We ran HSE on InGa$_{2}$As$_{3}$ (C2/m) (at the lattice parameters of InGa$_{2}$P$_{3}$) and found that its calculated band gap is 0.59 eV.

When HgMoO4 (C2/c) (-2.4% biaxial strain in the (100) plane) is calculated with DD-RSH-CAM, the calculated band gap is 4.36 eV.

When CoNiSn4 (P4/mmm) is calculated with GGA-PBEsol, the calculated band gap is 0.00 eV.

We ran GGA-PBEsol on Li2RbSeCl (I4mm, No. 107) and found that its calculated band gap is 2.79 eV.